Calculated properties

| Compound | System | Method | Remark | Result |
|---|---|---|---|---|
| Al(CH$_3$)$_3$ + SiH$_4$ → Al(SiH$_3$)(CH$_3$)$_2$ + CH$_4$ silylation transition state in the gas phase | reaction path with 2S+1 = 1 | ωB97X-D3(BJ) | - | Al-C distance (breaking bond) 2.12 Å; Al-C Mayer bond order (breaking bond) 0.65; H-Si distance (breaking bond) 1.88 Å; H-Si Mayer bond order (breaking bond) 0.39; Al-Si distance (forming bond) 2.62 Å; Al-Si Mayer bond order (forming bond) 0.43 |
| gaseous AlMe3(NMe3) | name: trimethyl(trimethylamine)aluminium | ωB97X-D3(BJ) | - | Al-C distance (center to ligand) 1.982 Å; Al-N distance 2.080 Å; C-Al-C angle 115 degrees; C-Al-N angle 103 degrees |
| transition structure of the gas-phase Al(CH$_3$)$_3$ + Si(OCH$_3$)(OSiH$_3$)$_3$ → Al(OSi(OSiH$_3$)$_3$)(CH$_3$)$_2$ + C$_2$H$_6$ reaction | singlet path; second reactant: a molecular model of a methoxy group; surface modeled: silica | ωB97X-D3(BJ) | - | Al-C distance (breaking bond) 2.09 Å; Al-C Mayer bond order (breaking bond) 0.71; C-O distance (breaking bond) 2.18 Å; C-O Mayer bond order (breaking bond) 0.22; Al-O distance (forming bond) 1.80 Å; Al-O Mayer bond order (forming bond) 0.69 |
| pre-reaction complex of the gas-phase ligand exchange SiH(CH3)3 + AlCl3 → SiHCl(CH3)2 + Al(CH3)Cl2 | singlet spin state | ωB97X-D3(BJ) | - | Al-C distance (bond that the reaction forms) 3.56 Å; Al-C Mayer bond order (bond that the reaction forms) 0.00 |
| reactant complex of the gas-phase ligand exchange Sc(MeCp)3 + AlH3 → ScH(MeCp)2 + AlH2(MeCp) | singlet state | ωB97X-D3(BJ) | - | Al-C distance (bond that the reaction forms) 2.26 Å; Al-C Mayer bond order (bond that the reaction forms) 0.49 |
| gaseous AlMe(Me-amd) | name: (N,N'-dimethylacetamidinato)(methyl)aluminium | ωB97X-D3(BJ) | - | Al-C distance (center to ligand) 1.971 Å; Al-N distance (center to ligand) 1.948 Å; smallest C-Al-N angle 114 degrees; largest C-Al-N angle 115 degrees; N-Al-N angle 68 degrees |
| gas-phase reaction Al(CH3CH(CH3)O)(CH3)2 + SiH3OSiOSiH3 → Al(Si(CH3)(OSiH3)2)(CH3CH(CH3)O)(CH3) | second reactant: a molecular model of a twofold Si, which is a silylene; surface modeled: silica | ωB97X-D3(BJ) | - | Al-C distance (reacting bond in the first reactant) 1.95 Å; Al-C Mayer bond order (reacting bond in the first reactant) 1.08; Hirshfeld charge on the Al in the first reactant 0.61 e |
| intermediate of the gas-phase ligand exchange Rh(cod)Cp + AlCl3 → Rh(cod)Cl + AlCpCl2 | singlet, with both the old and the new bonds; cod: 1,5-cyclooctadiene | ωB97X-D3(BJ) | - | Al-C distance (bond that the reaction forms) 2.02 Å; Al-C Mayer bond order (bond that the reaction forms) 0.94 |
| gaseous AlMe3(PH3)⁻ | doublet, anion of: trimethyl(phosphine)aluminium | ωB97X-D3(BJ) | the ion is at best metastable | Al-C distance (center to ligand) 2.010 Å; Al-P distance 2.511 Å; smallest C-Al-C angle 112 degrees; largest C-Al-C angle 113 degrees; smallest C-Al-P angle 105 degrees; largest C-Al-P angle 110 degrees |
| gas-phase reaction Al(CH3CH(CH3)O)(CH3)2 + SiH(NH2)3 → AlH(CH3CH(CH3)O)(CH3) + Si(CH3)(NH2)3 | second reactant: a molecular model of a hydride on nitride; surface modeled: silicon nitride | ωB97X-D3(BJ) | - | Al-C distance (reacting bond in the first reactant) 1.95 Å; Al-C Mayer bond order (reacting bond in the first reactant) 1.08; Hirshfeld charge on the Al in the first reactant 0.61 e; Si-H distance (reacting bond in the second reactant) 1.49 Å; Si-H Mayer bond order (reacting bond in the second reactant) 0.95; Hirshfeld charge on the Si in the second reactant 0.42 e |
| the transition state of the gas-phase ligand exchange Ni(CH2CHCH2)2 + AlCl3 → Ni(CH2CHCH2)Cl + Al(CH2CHCH2)Cl2 | singlet path, step 1 of 2 | ωB97X-D3(BJ) | - | Al-C distance (bond that the reaction forms) 2.14 Å; Al-C Mayer bond order (bond that the reaction forms) 0.60 |
| gas-phase reaction Al(CH3)3 + Si(OH)(NH2)3 → Al(OSi(NH2)3)(CH3)2 + CH4 | second reactant: a molecular model of a silanol on nitride; surface modeled: silicon nitride | ωB97X-D3(BJ) | - | Al-C distance (reacting bond in the first reactant) 1.96 Å; Al-C Mayer bond order (reacting bond in the first reactant) 1.05; Hirshfeld charge on the Al in the first reactant 0.59 e; H-O distance (reacting bond in the second reactant) 0.96 Å; H-O Mayer bond order (reacting bond in the second reactant) 0.94 |
| transition state of the gas-phase reaction Al(CH3CH(CH3)O)(CH3)2 + cyclo[OSiH2OSiH2OSiH2OSiH2] → Al(OSiH2OSiH2OSiH2OSiH2CH3)(CH3CH(CH3)O)(CH3) | singlet path; second reactant: a molecular model of a siloxane ring of four Si; surface modeled: silica | ωB97X-D3(BJ) | - | Al-C distance (breaking bond) 2.11 Å; Al-C Mayer bond order (breaking bond) 0.57; Si-O distance (breaking bond) 1.89 Å; Si-O Mayer bond order (breaking bond) 0.59; Al-O distance (forming bond) 1.80 Å; Al-O Mayer bond order (forming bond) 0.73 |
| intermediate of the gas-phase ligand exchange Ni(CH2CHCH2)Cp + AlH3 → NiH(CH2CHCH2) + AlH2Cp | S = 0, new bonds formed and old bonds not yet broken | ωB97X-D3(BJ) | - | Al-C distance (bond that the reaction forms) 2.11 Å; Al-C Mayer bond order (bond that the reaction forms) 0.82 |
| gas-phase reaction Al(CH3)3 + Si(O)(OSiH3)2 → Al(OSi(CH3)(OSiH3)2)(CH3)2 | second reactant: a molecular model of a silanone, which is an Si=O; surface modeled: silica | ωB97X-D3(BJ) | - | Al-C distance (reacting bond in the first reactant) 1.96 Å; Al-C Mayer bond order (reacting bond in the first reactant) 1.05; Hirshfeld charge on the Al in the first reactant 0.59 e |
| gaseous [AlMe2(OEt)]2 | - | PBE0-D3(BJ) | - | Al-C distance (centre to ligand) 1.957 Å; Al-O distance (centre to ligand) 1.853 Å; intrinsic atomic orbital charge on the central Al 1.23 e; Bader charge on the central Al 2.41 e; distance between the two central atoms 2.809 Å |
| intermediate in the gas-phase ligand-exchange reaction Rh(CH2CHCH2)3 + AlCl3 → Rh(CH2CHCH2)2Cl + Al(CH2CHCH2)Cl2 | S = 0, new bonds formed and old bonds not yet broken | ωB97X-D3(BJ) | - | Al-C distance (bond that the reaction forms) 1.98 Å; Al-C Mayer bond order (bond that the reaction forms) 0.95 |
| intermediate of the gas-phase ligand exchange RuCp2 + AlH3 → RuHCp + AlH2Cp | S = 0, new bonds formed and old bonds not yet broken | ωB97X-D3(BJ) | - | Al-C distance (bond that the reaction forms) 2.01 Å; Al-C Mayer bond order (bond that the reaction forms) 1.06 |
| gaseous AlMeBr⁺ | singlet, cation of: bromo(methyl)aluminium | ωB97X-D3(BJ) | - | Al-C distance 1.902 Å; Al-Br distance 2.149 Å; Br-Al-C angle 180 degrees |
| gas-phase ligand-exchange intermediate (reactants Al(C$_2$H$_5$)$_3$ + Al(CH$_3$)$_3$, products Al(C$_2$H$_5$)$_2$(CH$_3$) + Al(C$_2$H$_5$)(CH$_3$)$_2$) | S = 0, new bonds formed and old bonds not yet broken | ωB97X-D3(BJ) | - | Al-C distance (shorter bond that the reaction breaks) 2.13 Å; Al-C Mayer bond order (shorter bond that the reaction breaks) 0.55; Al-C distance (longer bond that the reaction breaks) 2.14 Å; Al-C Mayer bond order (longer bond that the reaction breaks) 0.56; Al-C distance (shorter bond that the reaction forms) 2.12 Å; Al-C Mayer bond order (shorter bond that the reaction forms) 0.66 |
| an intermediate of the gas-phase ligand exchange MoCp(CO)2(NO) + AlCl3 → MoCl(CO)2(NO) + AlCpCl2 | singlet, with both the old and the new bonds | ωB97X-D3(BJ) | - | Al-C distance (bond that the reaction forms) 1.99 Å; Al-C Mayer bond order (bond that the reaction forms) 1.05 |
| gaseous Al(tBu)2⁺ | singlet, cation of: bis(tert-butyl)aluminium | ωB97X-D3(BJ) | - | Al-C distance (center to ligand) 1.937 Å; C-Al-C angle 179 degrees |
| transition state of the gas-phase ligand exchange Ru(dmpd)2 + Al(CH3)3 → Ru(dmpd)(CH3) + Al(dmpd)(CH3)2 | singlet path, step 1 of 2; dmpd: 2,4-dimethylpentadienyl | ωB97X-D3(BJ) | - | Al-C distance (bond that the reaction forms) 2.35 Å; Al-C Mayer bond order (bond that the reaction forms) 0.35 |
| transition state of the gas-phase ligand exchange WH2Cp2 + Al(CH3)3 → WH2(CH3)Cp + Al(CH3)2Cp | reaction path with 2S+1 = 1 | ωB97X-D3(BJ) | - | Al-C distance (forming bond) 2.54 Å; Al-C Mayer bond order (forming bond) 0.28 |